{"compound": "Ir2CuAl4", "space_group": "R-3m", "method": "r2SCAN", "volume per atom [Å³/atom]": 14.6}